Computed values

1. HfRu2Si2 in I4/mmm: optB88-vdW volume 15.6 Å³/atom
2. Sr2AgCd in Amm2: TPSS (remark: doubtful: it includes the strain energy of another functional's geometry) formation energy -0.25 eV/atom